DFT results

Task: estimate the PBEsol+U result for BaSrZrTiO6 (space group F-43m).
Answer: electron effective mass 0.57 m₀

Q: What does HSE06 give for PdAuSb2 (space group P-3m1)?
A: The DOS near EF (about ±0.2 eV) is 0.347 states/eV per atom and the mean Fermi velocity ⟨vF⟩ is 9.063 10⁵ m/s.

Task: estimate the PBE0 result for Se on the Br site (SeBr) in monoclinic HfCl2Br2 (space group P2/c, no. 13) (1 of 12 replaced).
Answer: calculated highest occupied to lowest unoccupied eigenvalue gap 2.407 eV, total spin moment per cell 1 μ_B and maximum site-projected spin moment 0.581 μ_B

Q: What does PBEsol give for a neutral Mg-site vacancy (VMg) (next to 3 S and 1 Se) in monoclinic ordered Mg0.4Cd0.6S0.2Se0.8 (space group Cm, no. 8) (30-atom cell, μi = μi(pure element))?
A: The formation energy is 5.3 eV.

Q: What does r²SCAN give for cubic RuPdAs (space group F-43m, no. 216)?
A: The bulk modulus K is 192 GPa.

Q: What does HSE06 give for monoclinic In7NiSe8 (space group Cm, no. 8) (far configuration)?
A: The calculated highest occupied to lowest unoccupied eigenvalue gap is 0.110 eV, the total spin moment per cell is 2 μ_B and the maximum site-projected spin moment is 1.125 μ_B.

Task: estimate the r²SCAN result for a neutral Zn-site vacancy (VZn) (site 1 of 2) in triclinic BeCd3Zn2Te6 (space group P1, no. 1) (simulation box of 24 atoms).
Answer: average outward breathing displacement of the defect's nearest neighbours -0.107 Å and largest displacement of a host atom 0.143 Å

Task: estimate the PBEsol result for a tetragonal SrRhPdP2(100) slab (space group I-4m2, no. 119) (6.2-Å-thick slab).
Answer: DOS near EF (about ±0.2 eV) 0.556 states/eV per atom

Q: What does HSE06 give for monoclinic BaSrGeS4 (space group P21/m, no. 11)?
A: The calculated largest gap near EF is 3.568 eV and the calculated highest occupied to lowest unoccupied eigenvalue gap is 3.568 eV.

Q: What does r²SCAN give for Cu substituting for Pd in PtPd3Al3Ge (space group R3) (1 in 12)?
A: The energy of substitution is 1.6 eV.

Task: estimate the LDA result for an orthorhombic Ba2CdAsBi(110) slab (space group Cmc21, no. 36) (13.7-Å-thick slab).
Answer: conduction band minimum below the vacuum level 1.9 eV

Q: What does r2SCAN+D3(BJ) give for In on the Sn site (InSn) (site 1 of 4) in trigonal ordered SnS0.5Se1.5 (space group P3m1, no. 156) (1 of 12 replaced)?
A: The energy of substitution is 0.4 eV.